{"compound": "HfS3SeSn", "space_group": "P3m1", "method": "DFT-LDA", "remark": "doubtful: it includes the strain energy of another functional's geometry", "E_form [eV/atom]": -1.00}
{"compound": "AuCs2CuO2", "space_group": "C2/m", "method": "r2SCAN meta-GGA", "E_form [eV/atom]": -1.00}